Computed values

| crystal | space group | system | functional | computed band gap [eV] |
|---|---|---|---|---|
| AuAgGa4 | Pmn21 | +1.6% biaxial strain in the (010) plane | PW91 | 0.00 |